Within B2GP-PLYP-D3(BJ)//ωB97X-D3(BJ), the gas-phase dissociative electron attachment e⁻ + CrCp(NH2) → Cr(NH2)⁻ + Cp (remark: not checked against measurements) is found to have a thermochemical threshold at 0 K of 3.04 eV.
the gas-phase dissociative electron attachment e⁻ + NiH(dmamp) → NiH⁻ + dmamp (dmamp: 1-dimethylamino-2-methyl-2-propoxo) was studied in ωB97M-V//ωB97X-D3(BJ) (remark: not checked against measurements; a ground state's spin is unsure), where its thermochemical threshold at 0 K equals 3.26 eV.
the gas-phase dissociative electron attachment e⁻ + SiF3(StBu) → SiF3 + StBu⁻ was studied in CCSD(T)//ωB97X-D3(BJ) (remark: not checked against measurements), where its thermochemical threshold at 0 K equals 2.02 eV.
Within r2SCAN-D4//ωB97X-D3(BJ), the gas-phase dissociative electron attachment e⁻ + MgCp(CF3) → MgCp⁻ + CF3 (remark: not checked against measurements) is found to have a thermochemical threshold at 0 K of 1.95 eV.
the gas-phase ion-pair formation e⁻ + Ti(MeCp)H3 → TiH3⁺ (rearranged) + MeCp⁻ + e⁻ was studied in ωB97M-V//ωB97X-D3(BJ) (remark: not checked against measurements; unsure, as CCSD(T) disagrees), where its thermochemical threshold at 0 K equals 9.25 eV.
Within CCSD(T)//ωB97X-D3(BJ), the gas-phase dissociative ionization e⁻ + Hf(NMe2)(OEt) → Hf(NMe2) + OEt⁺ (rearranged) + 2 e⁻ (remark: not checked against measurements) is found to have a thermochemical threshold at 0 K of 11.60 eV.
the gas-phase dissociative ionization e⁻ + MoCl5(OSiMe3) → MoCl5⁺ + OSiMe3 + 2 e⁻ was studied in B2GP-PLYP-D3(BJ)//ωB97X-D3(BJ) (remark: not checked against measurements), where its thermochemical threshold at 0 K equals 11.91 eV.
the gas-phase dissociative ionization e⁻ + Ni(vtms)(CO)3 → Ni(vtms)(CO)2 + CO⁺ + 2 e⁻ (vtms: vinyltrimethylsilane) was studied in B2GP-PLYP-D3(BJ)//ωB97X-D3(BJ) (remark: not checked against measurements), where its thermochemical threshold at 0 K equals 15.29 eV.